DFT results

Formula  Symmetry  Functional  Remark  ΔHf [eV/atom]
BiMoN3  C2/c  PET-MAD-S 1.6 (machine-learned potential)  -  0.0
Hf2NbZr3GeSi2  Amm2  r2SCAN+rVV10  doubtful: it includes the strain energy of another functional's geometry  -0.7